First-principles data

According to DFT-PBEsol, the (010) B₄NP₂As surface (Cm) (7.6 Å thin film) has a γ_surf of 0.44 J/m2.
According to SG4, the (10-10) surface of Zr2MoB6 (P6/mmm) (4.6 Å film) (remark: doubtful: it includes the strain energy of another functional's geometry) has a γ_surf of 3.18 J/m2.
At the DFT-PBEsol level, the (010) NbCo₆Al₅ surface (Cmmm) (6.1 Å thin film) shows a γ_surf of 2.18 J/m2.
At the r2SCAN+SOC level, the (100) surface of Pd5In2Ge (Pbam) (8.4 Å film) (remark: doubtful: it includes the strain energy of another functional's geometry) shows a γ_surf of 1.04 J/m2.
At the DFT-HSE06 level, the (10-10) La₃MnGa₃Ge₂ surface (P-62m) (18.7 Å thin film) (remark: not the ground state; doubtful: it includes the strain energy of another functional's geometry) shows a γ_surf of 1.04 J/m2.
At the r2SCAN+D3(BJ) level, the (110) Al₂SiSe surface (I-42d) (8.0 Å thin film) (remark: doubtful: it includes the strain energy of another functional's geometry) shows a γ_surf of 0.90 J/m2.
At the EAM (force field) level, the (100) TaCo₂Al₅ surface (I4/mmm) (9.7 Å thin film) shows a γ_surf of 1.22 J/m2.
At the DFT (LDA) level, the (111) vacancy-ordered double perovskite Rb₂ZrCl₆ surface (Fm-3m) (17.5 Å thin film) (remark: doubtful: it includes the strain energy of another functional's geometry) shows a γ_surf of 0.09 J/m2.
At the WC level, the (101) NaTlO₂ surface (I4₁/amd) (8.5 Å thin film) (remark: doubtful: it includes the strain energy of another functional's geometry) shows a γ_surf of 0.61 J/m2.
At the MACE-MPA-0 (machine-learned potential) level, the (110) La₃Ni₂Si₃ surface (Cmcm) (7.6 Å thin film) shows a γ_surf of 1.12 J/m2.
At the DFT-HSE06 level, the (11-20) NiCu₂Al surface (R3m) (5.2 Å thin film) (remark: doubtful: it includes the strain energy of another functional's geometry) shows a γ_surf of 1.52 J/m2.
At the HISS+SOC level, the (10-10) AuRhO₂ surface (P6₃/mmc) (10.6 Å thin film) (remark: doubtful: it includes the strain energy of another functional's geometry) shows a γ_surf of 1.26 J/m2.